Calculated properties

* CoFe<sub>2</sub>MnB<sub>4</sub> in Pm: r²SCAN largest atomic magnetic moment 2.39 Bohr magnetons, magnetization 0.00 T, magnitude of the spin polarisation P at the Fermi energy 0.00 %, energy by which FM order is favored over the best competing order -11 meV per magnetic atom
* IrAl<sub>2</sub>O<sub>5</sub> in P-3m1: r²SCAN (remark: the magnetic order is undecided) largest atomic magnetic moment 0.50 Bohr magnetons, magnetization 0.00 T, magnitude of the spin polarisation P at the Fermi energy 0.00 %, energy by which FM order is favored over the best competing order 0.0 meV per magnetic atom
* Li3CrTi4N8 in C2/m: PBEsol (remark: the magnetic order is undecided) largest atomic magnetic moment 0.16 Bohr magnetons, magnetization 0.01 T, magnitude of the spin polarisation P at the Fermi energy 11 %
* Ta3FeRu4 in Pbam: r²SCAN largest atomic magnetic moment 2.21 Bohr magnetons, magnetization 0.00 T, magnitude of the spin polarisation P at the Fermi energy 0.00 %, energy by which FM order is favored over the best competing order -23 meV per magnetic atom